Computed values

| crystal | symmetry | system | functional | calculated band gap E_g [eV] |
|---|---|---|---|---|
| Pb5SnS5Te | P3m1, no. 156 | -3% biaxial strain in the (11-20) plane | HSE06 hybrid DFT | 0.00 |